When an O atom (neighbours In at 2.07 Å (which has 6 O), In at 2.10 Å (6 O), In at 2.17 Å (6 O)) in a-In2O3 (pristine, quenched model 4, 1 eV broadening, energies calibrated against the measured ZnO peak) is calculated with LAK with a full core hole on r²SCAN geometries (remark: such values missed their lab check; a learned potential made the glass), the O K-edge onset energy (σ = 0.25 Mb) is 531.28 eV, the O K-edge absorption centroid position in the 528–548 eV window is 538.25 eV, the energy position of peak 1 of 3 in the O K-edge X-ray absorption near-edge structure is 533.1 eV, the photon energy of O K-edge absorption peak 2 of 3 is 537.8 eV and the O K-edge XANES peak position (peak 3 of 3) is 545.0 eV.
We ran r²SCAN with half a core hole on an O atom (of a hydroxyl; neighbours Zn at 2.10 Å (which has 4 O), In at 2.25 Å (6 O), In at 2.32 Å (6 O); H at 0.973 Å; 0.97 Å from the defect) at interstitial H (charge +1; as a hydroxyl; nearest metals Zn at 2.3 Å, Zn at 2.5 Å, In at 2.5 Å, In at 2.7 Å and In at 2.9 Å) in amorphous 5:1:6 indium-gallium-zinc oxide (1 eV line broadening, absolute energy scale set by the measured peak of ZnO) (remark: such values missed their lab check; a learned potential made the glass) and found that its O K-edge onset energy (σ = 0.25 Mb) is 533.66 eV, its O K-edge absorption centroid position in the 528–548 eV window is 539.46 eV, its energy position of peak 1 of 2 in the O K-edge X-ray absorption near-edge structure is 536.0 eV and its photon energy of O K-edge absorption peak 2 of 2 is 539.4 eV.